Calculated properties

| Compound | Symmetry | Case | Theory | Electron work function [eV] |
|---|---|---|---|---|
| Zr3IrS | Cmcm, No. 63 | (001) face, terminated by Zr over ZrIr | r2SCAN | 3.1 |
| Ce2Mo2C3 | C2/m | (100) surface, ending in Ce over Mo | r2SCAN | 3.3 |